{"compound": "the aqueous oxidation of the Si-H bond of SiH(SiH3)2-H (a cluster model of silicon) by Cl2", "system": "3 further explicit waters, etchant at 1 mol/L, one-step oxidation", "method": "DLPNO-CCSD(T)/CBS//B3LYP-D4 plus ωB97M-V/SMD solvation", "remark": "this method missed its lab check", "ΔG_RC relative to isolated reactants (T = 25 °C) [kJ mol⁻¹]": 31.3, "Gibbs energy of the transition state relative to the separated reactants (Si-O forms, H-Cl forms, Si-H breaks, Cl-Cl breaks and 2 H transfers, 25 °C) [kJ/mol]": 54.4, "G(product complex) − G(separated reactants) at 25 °C [kJ mol⁻¹]": -280.0}
{"compound": "aqueous cleavage of the Si-B bond of Si(OH)3-BH3⁻ (a cluster model of boron-doped silicon) by water", "system": "in neat water with 3 additional explicit waters, direct route without adduct formation", "method": "r2SCAN-D4/SMD//B3LYP-D4", "remark": "this method missed its lab check", "ΔG_RC relative to isolated reactants (T = 25 °C) [kJ mol⁻¹]": 6.7, "Gibbs energy of the first transition state relative to the separated reactants (2 H transfers, 25 °C) [kJ/mol]": 111.1, "free energy at 25 °C of the 1st intermediate, before bond scission, taking the separated reactants as zero [kJ mol⁻¹]": 45.7, "free energy at 25 °C of the second activated complex (2 hydrogen transfers) relative to the sum of the individual reactant free energies [kJ mol⁻¹]": 42.1, "Gibbs energy of the second intermediate relative to the separated reactants (with the bond whole, 25 °C) [kJ/mol]": 15.3, "Gibbs energy of the third transition state relative to the separated reactants (Si-O forms, Si-B breaks and 3 H transfers, 25 °C) [kJ/mol]": 51.0}
{"compound": "splitting of the Si–Si bond of the SiGe model cluster Si(GeH3)(SiH3)(OH)-SiH3 with water as both reactant and solvent", "system": "in neat water with 3 additional explicit waters, direct route without adduct formation", "method": "r2SCAN-D4/SMD//B3LYP-D4", "remark": "this method missed its lab check", "ΔG_RC relative to isolated reactants (T = 25 °C) [kJ mol⁻¹]": 7.6, "relative Gibbs free energy of transition state 1 at 25 °C (Si–O bond making, Si–Si bond breaking and H transfer, separated reactants = 0) [kJ mol⁻¹]": 107.3, "intermediate free energy referenced to the free reactants (bond broken, entering group bonded to the centre, 25 °C) [kJ mol⁻¹]": 86.4, "relative free energy of the second transition structure (H transfer) at 25 °C, with the sum of the isolated reactants set to zero [kJ mol⁻¹]": 80.7, "G(product complex) − G(separated reactants) at 25 °C [kJ mol⁻¹]": -66.7}
{"compound": "aqueous Si-Ge oxidation by CH3CO3H (SiGe cluster model: SiH2(OH)-Ge(GeH3)3)", "system": "multistep oxidation in 1 M etchant with 3 extra explicit solvent waters", "method": "ωB97M-V/SMD//B3LYP-D4", "remark": "this method missed its lab check", "ΔG_RC relative to isolated reactants (T = 25 °C) [kJ mol⁻¹]": 14.9, "free energy of intermediate 1 (adduct) at 25 °C with respect to the separated reactants [kJ mol⁻¹]": 64.6, "Gibbs free energy of the second intermediate (adduct) relative to the separated reactants at 25 °C [kJ mol⁻¹]": 30.2, "Gibbs energy of the third transition state relative to the separated reactants (Si-O forms, Ge-O forms, Si-Ge breaks and O-O breaks, 25 °C) [kJ/mol]": 73.6, "G(product complex) − G(separated reactants) at 25 °C [kJ mol⁻¹]": -430.5}
{"compound": "aqueous cleavage of the Si-O bond of Si(OH)-O at a corner of the cube Si8O12, whose other corners bear H (a cluster model of SiO2) by HF2⁻", "system": "microsolvated by 3 extra waters, 1 mol/L etchant, associative route", "method": "ωB97M-V/SMD//B3LYP-D4", "remark": "this method missed its lab check", "ΔG_RC relative to isolated reactants (T = 25 °C) [kJ mol⁻¹]": 16.7, "Gibbs free energy of the intermediate (adduct) relative to the separated reactants at 25 °C [kJ mol⁻¹]": 3.6, "ΔG‡ of the second TS (Si–O scission with H transfer, 25 °C) measured from the separated reactants [kJ mol⁻¹]": 51.3, "G(product complex) − G(separated reactants) at 25 °C [kJ mol⁻¹]": 10.6}
{"compound": "the aqueous cleavage of the Sn-O bond of Sn(OH)3-OGa(OH)2(H2O) (a cluster model of an oxide of In, Ga, Zn or Sn, such as IGZO or ITO) by OH⁻", "system": "3 further explicit waters, etchant at 1 mol/L, hydrolysis", "method": "PBE0-D3(BJ)/SMD//B3LYP-D4", "remark": "this method missed its lab check; includes the metal's uptake of water; the metal may hold too few waters; forms with a further bridge, which can be much lower, were left out", "ΔG_RC relative to isolated reactants (T = 25 °C) [kJ mol⁻¹]": -106.2, "ΔG‡ (Sn–O cleavage, 25 °C, vs. separated reactants) [kJ mol⁻¹]": -63.6, "G(product complex) − G(separated reactants) at 25 °C [kJ mol⁻¹]": -89.0}
{"compound": "HF2⁻-mediated Si–Ge bond scission in the SiGe model cluster SiH(GeH3)(SiH3)-GeH3 in water", "system": "microsolvated by 3 extra waters, 1 mol/L etchant, associative route", "method": "PBE0-D3(BJ)/SMD//B3LYP-D4", "remark": "this method missed its lab check", "ΔG_RC relative to isolated reactants (T = 25 °C) [kJ mol⁻¹]": 32.3, "free energy of the Si–F bond-forming transition state TS1 relative to the isolated reactants at 25 °C [kJ mol⁻¹]": 67.4, "free energy of intermediate 1 (adduct) at 25 °C with respect to the separated reactants [kJ mol⁻¹]": 63.4, "free energy of intermediate 2, with the bond cleaved and a new group on the centre, relative to the isolated reactants at 25 °C [kJ mol⁻¹]": 95.9, "G(TS3, 2 H transfers) − ΣG(isolated reactants) at 25 °C [kJ mol⁻¹]": 107.4, "G(product complex) − G(separated reactants) at 25 °C [kJ mol⁻¹]": -3.5}
{"compound": "H3PO4 attack on the phosphosilicate glass (PSG) model cluster Si(OH)3-OPO(OH)2 in water with rupture of the Si–O bond", "system": "microsolvated by 3 extra waters, 1 mol/L etchant, associative route", "method": "PBE0-D3(BJ)/SMD//B3LYP-D4", "remark": "this method missed its lab check", "ΔG_RC relative to isolated reactants (T = 25 °C) [kJ mol⁻¹]": -20.4, "free energy of the Si–O bond-forming transition state TS1 relative to the isolated reactants at 25 °C [kJ mol⁻¹]": 13.1, "Gibbs free energy of the intermediate (adduct) relative to the separated reactants at 25 °C [kJ mol⁻¹]": 7.8, "Gibbs free energy of TS2 (Si–O bond cleavage) relative to the separated reactants at 25 °C [kJ mol⁻¹]": 15.7, "G(product complex) − G(separated reactants) at 25 °C [kJ mol⁻¹]": -14.7}
{"compound": "the aqueous cleavage of the Si-O bond of Si(CH3)2(OH)-OSiH3 (a cluster model of a low-k organosilicate) by HF2⁻", "system": "3 further explicit waters, etchant at 1 mol/L, associative path", "method": "r2SCAN-D4/SMD//B3LYP-D4", "remark": "this method missed its lab check", "ΔG_RC relative to isolated reactants (T = 25 °C) [kJ mol⁻¹]": 14.2, "free energy of the Si–F bond-forming transition state TS1 relative to the isolated reactants at 25 °C [kJ mol⁻¹]": 67.4, "Gibbs free energy of the intermediate (adduct) relative to the separated reactants at 25 °C [kJ mol⁻¹]": 59.0, "ΔG‡ of the second TS (Si–O scission with H transfer, 25 °C) measured from the separated reactants [kJ mol⁻¹]": 58.6, "G(product complex) − G(separated reactants) at 25 °C [kJ mol⁻¹]": 11.5}
{"compound": "Si-H bond oxidation by HOCl in aqueous solution (Si cluster model SiH(SiH3)2-H)", "system": "3 additional explicit water molecules, 1 M etchant, single-step oxidation", "method": "DLPNO-CCSD(T)/CBS//B3LYP-D4 plus ωB97M-V/SMD solvation", "remark": "this method missed its lab check", "ΔG_RC relative to isolated reactants (T = 25 °C) [kJ mol⁻¹]": 32.5, "Gibbs energy of the transition state relative to the separated reactants (Si-O forms, H-O forms, Si-H breaks, O-Cl breaks and 2 H transfers, 25 °C) [kJ/mol]": 132.4, "G(product complex) − G(separated reactants) at 25 °C [kJ mol⁻¹]": -316.0}
{"compound": "aqueous-phase hydrolytic Si–Cl bond scission facilitated by H3PO4 in the Si(SiH3)3–Cl cluster representing a halogen-etched Si surface", "system": "microsolvated by 3 extra waters, 1 mol/L etchant, associative route", "method": "PBE0-D3(BJ)/SMD//B3LYP-D4", "remark": "this method missed its lab check", "ΔG_RC relative to isolated reactants (T = 25 °C) [kJ mol⁻¹]": 33.7, "free energy of the Si–O bond-forming transition state TS1 relative to the isolated reactants at 25 °C [kJ mol⁻¹]": 44.5, "Gibbs free energy of the intermediate (adduct) relative to the separated reactants at 25 °C [kJ mol⁻¹]": 41.3, "ΔG‡ of the second TS (Si–Cl scission with H transfer, 25 °C) measured from the separated reactants [kJ mol⁻¹]": 36.6, "G(product complex) − G(separated reactants) at 25 °C [kJ mol⁻¹]": 0.3}
{"compound": "the aqueous oxidation of the Si-Ge bond of SiHF2-GeH3 (a cluster model of SiGe) by peracetic acid", "system": "3 further explicit waters, etchant at 1 mol/L, multistep oxidation", "method": "r2SCAN-D4/SMD//B3LYP-D4", "remark": "this method missed its lab check", "ΔG_RC relative to isolated reactants (T = 25 °C) [kJ mol⁻¹]": 24.5, "relative Gibbs energy of TS1 (Si-O bond forming and H transfer, 25 °C, separated reactants taken as zero) [kJ mol⁻¹]": 22.2, "Gibbs free energy of the intermediate (adduct) relative to the separated reactants at 25 °C [kJ mol⁻¹]": 17.5, "ΔG(isolated reactants → TS2) at 25 °C (Ge-O formation, Si-Ge and O-O cleavage and H transfer in TS2) [kJ mol⁻¹]": 11.1, "G(product complex) − G(separated reactants) at 25 °C [kJ mol⁻¹]": -445.6}
{"compound": "Ga–O hydrolysis (cluster: GaF2(H2O)-OGa(OH)2(H2O), model for: Ga2O3, reagent and solvent: water)", "system": "microsolvated by 3 additional waters, hydrolysis in pure water", "method": "ωB97M-V/C-PCM//B3LYP-D4", "remark": "this method missed its lab check; includes the metal's uptake of water; the metal may hold too few waters; forms with a further bridge, which can be much lower, were left out", "ΔG_RC relative to isolated reactants (T = 25 °C) [kJ mol⁻¹]": -38.8, "ΔG‡ (Ga–O cleavage, 25 °C, vs. separated reactants) [kJ mol⁻¹]": 2.6, "G(product complex) − G(separated reactants) at 25 °C [kJ mol⁻¹]": -15.0}
{"compound": "OH⁻-mediated Si–O bond scission in the SiO2 model cluster Si(OH)2F-OSiH3 in water", "system": "1 further explicit water, etchant at 1 mol/L, associative path", "method": "ωB97M-V/C-PCM//B3LYP-D4", "remark": "this method missed its lab check; with so few waters the separated reactants lie too high, so the etchant seems too reactive", "ΔG_RC relative to isolated reactants (T = 25 °C) [kJ mol⁻¹]": -57.1, "relative Gibbs energy of TS1 (Si-O bond forming and H transfer, 25 °C, separated reactants taken as zero) [kJ mol⁻¹]": -13.5, "Gibbs free energy of the intermediate (adduct) relative to the separated reactants at 25 °C [kJ mol⁻¹]": -70.1, "Gibbs free energy of TS2 (Si–O bond cleavage) relative to the separated reactants at 25 °C [kJ mol⁻¹]": -37.2, "G(product complex) − G(separated reactants) at 25 °C [kJ mol⁻¹]": -56.8}
{"compound": "aqueous-phase Ge–H bond breaking by the HF2⁻ ion in GeH(GeH3)(OH)-H (a molecular model of germanium)", "system": "3 more waters included explicitly, 1 mol dm⁻³ etchant, proceeds directly with no adduct", "method": "r2SCAN-D4/SMD//B3LYP-D4", "remark": "this method missed its lab check", "ΔG_RC relative to isolated reactants (T = 25 °C) [kJ mol⁻¹]": 14.3, "free energy barrier measured from the isolated reactants at 25 °C for forming Ge–F and breaking Ge–H with H transfer [kJ mol⁻¹]": 99.3, "G(product complex) − G(separated reactants) at 25 °C [kJ mol⁻¹]": -12.5}
{"compound": "breaking of the silicon-hydrogen bond in Si(GeH3)2(OH)-H (a molecular model of SiGe) by the F⁻ ion in water", "system": "microsolvated by 3 extra waters, 1 mol/L etchant, associative route", "method": "ωB97M-V/C-PCM//B3LYP-D4", "remark": "this method missed its lab check", "ΔG_RC relative to isolated reactants (T = 25 °C) [kJ mol⁻¹]": 21.0, "free energy of the Si–F bond-forming transition state TS1 relative to the isolated reactants at 25 °C [kJ mol⁻¹]": 32.3, "free energy of intermediate 1 (adduct) at 25 °C with respect to the separated reactants [kJ mol⁻¹]": 17.4, "free energy of intermediate 2, with the bond cleaved and a new group on the centre, relative to the isolated reactants at 25 °C [kJ mol⁻¹]": 78.3, "G(product complex) − G(separated reactants) at 25 °C [kJ mol⁻¹]": -50.5}